Simulation summary

1. gas-phase reaction CuCl(PEt3) → CuCl + PEt3: CCSD(T)//PBE0-D3(BJ) bond dissociation enthalpy at 298 K 245.8 kJ/mol
2. the gas-phase reaction WOCl4(CO) → WOCl4 + CO: PBE0-D3(BJ) (remark: this method missed its lab check) bond dissociation enthalpy at 298 K 28.3 kJ/mol, reaction entropy at 298 K and 1 bar 140 J/(mol K)
3. the gas-phase reaction BiH2(NHMe) → BiH2 + NHMe: ωB97M-V//PBE0-D3(BJ) (remark: not checked against measurements) bond dissociation enthalpy at 298 K 184.4 kJ/mol, Gibbs energy of reaction at 298 K and 1 bar 136 kJ/mol, Gibbs energy of reaction at 500 K and 1 bar 103 kJ/mol, Gibbs energy of reaction at 700 K and 1 bar 71 kJ/mol
4. gas-phase reaction YMeCl2 → YCl2 + Me: r2SCAN-D4//PBE0-D3(BJ) (remark: not checked against measurements) bond dissociation enthalpy at 298 K 264.3 kJ/mol